First-principles data

Crystal; Space group; System; Method; Formation enthalpy [eV]
tetragonal Ta4FeP; P4/mcc, no. 124; neutral iron vacancy (V_Fe), 24-atom cell, chemical potentials of the pure elements; SevenNet-l3i5 (machine-learned potential); 2.55
cubic PtSbAs; P213, no. 198; neutral arsenic antisite on the platinum site (As_Pt), 48-atom cell, chemical potentials of the pure elements; r²SCAN; 2.89